DFT results

## a-InGaZnO4 model prepared by cooling at 3 K/ps, Zn atom (neighbours O at 1.87, 1.92 and 2.01 Å; H at 1.65 Å; nearest metal Zn at 2.87 Å; 1.65 Å from the defect) at an O vacancy holding two H (charge 0; as two H on metals; the missing O was bonded to 2 In, 1 Ga and 1 Zn; nearest metals Ga at 1.7 Å, Zn at 2.0 Å, In at 2.2 Å, In at 2.6 Å and Zn at 3.3 Å)
r²SCAN results
remark: not checked against measurements; a learned potential made the glass; with the core hole its sign may differ
initial-state Zn 1s binding-energy shift (relative to its element's mean in the defect-free film): 0.76 eV
initial-state Zn 1s binding-energy shift (relative to the same atom without the defect): 0.64 eV